Calculated properties

- clean TiN(100), ordered monolayer of the thiol C18H38S (R-SH → RS* + ½ H2, R = octadecyl), packing density 3.2 molecules/nm², 2 per supercell: BEEF-vdW on rev-vdW-DF2 geometries (remark: this kind of calculation missed its lab check; such changes were mostly too negative) change in work function on coating 0.78 eV